Computed values

YbAuCd (space group Pnma) was studied in r²SCAN, where its formation energy equals -0.7 eV per atom.
Within r²SCAN, pentatitanium trisilicide (space group I4/mcm) is found to have a formation energy of -0.8 eV per atom. As measured, Ti5Si3 (P63/mcm) has a formation enthalpy of -580 kJ/mol (298 K).
CaNi10Zr (space group Pmmm) was studied in r²SCAN, where its formation energy equals -0.2 eV per atom.
Mg2NSb (space group P63/mmc) was studied in r²SCAN, where its formation energy equals -0.7 eV per atom.
Within r²SCAN, F12KMg3Rb4 (space group Im-3m) is found to have a formation energy of -3.2 eV per atom.
Within r2SCAN+rVV10, AsSe3SnTl (space group P21/m) is found to have a formation energy of -0.3 eV per atom.
Cr2O8RhW (space group Cmmm) was studied in r2SCAN+U, where its formation energy equals -2.0 eV per atom.
Ag4Ga (space group Fdd2) was studied in r²SCAN, where its formation energy equals 0.0 eV per atom.
LiNaNpSe3 (space group P21/m) was studied in r2SCAN+rVV10, where its formation energy equals -1.5 eV per atom.
Within r²SCAN, Pb6(BAs4O16)(AsO4) (space group P-4) is found to have a formation energy of -1.5 eV per atom.
CoFe5Ga2 (space group Pbam) was studied in r²SCAN, where its formation energy equals -0.1 eV per atom.
LaPd2Al (space group Pnma) was studied in r²SCAN, where its formation energy equals -0.9 eV per atom.
PdPt3Sb8 (space group R-3) was studied in r²SCAN, where its formation energy equals -0.5 eV per atom.
Within r2SCAN+U+rVV10, cupric bromide (space group C2/m) is found to have a formation energy of -0.5 eV per atom. Measurements on CuBr2 (C2/m) find a formation enthalpy of -141.8 kJ/mol (298.15 K).
Mg6Si3Sr2 (space group P-62m) was studied in r²SCAN, where its formation energy equals -0.3 eV per atom.
Ba3O6Ru (space group C2/m) was studied in r²SCAN, where its formation energy equals -2.3 eV per atom.
2H-gold was studied in r²SCAN, where its formation energy equals 0.0 eV per atom.
Within r²SCAN, In8Mg2Pt (space group P4/mmm) is found to have a formation energy of -0.2 eV per atom.
Na2AgRhO4 (space group P2/m) was studied in r²SCAN, where its formation energy equals -1.1 eV per atom.
Within r²SCAN, Pd6PtSc (space group P4/mmm) is found to have a formation energy of -0.4 eV per atom.
LiRb3S8U3 (space group R-3m) was studied in r2SCAN+rVV10, where its formation energy equals -1.7 eV per atom.
Within r²SCAN, InSe8Ta4 (space group F-43m) is found to have a formation energy of -0.9 eV per atom.
AlCrTa6 (space group Pm-3) was studied in r²SCAN, where its formation energy equals -0.1 eV per atom.
CuF6FrTl (space group Imma) was studied in r²SCAN, where its formation energy equals -2.2 eV per atom.